Computed values

TiCuLa₂O₆ [C2/c, No. 15], transition: Néel by HSE06 fit to orders, Monte Carlo => T_N (HSE06, fit to magnetic configurations) 185 K